[RS-DDH] ordered Ba0.5Sr0.5Al2O4 (space group Imm2, no. 44), neutral oxygen vacancy (site 3 of 3), 28-atom cell: theoretical largest gap near E_F = 5.580 eV, theoretical energy separation between the highest filled and lowest empty states = 5.580 eV
[HSE06] KSb2Se4 (space group P-1, no. 2): theoretical largest gap near E_F = 1.496 eV, theoretical energy separation between the highest filled and lowest empty states = 1.496 eV